Sc6PdSi2 (10-10) (space group P-62m), t_film = 6.3 Å | HSE06 | electronic DOS in a window of about ±0.2 eV centered on the Fermi energy: 0.593 states/eV per atom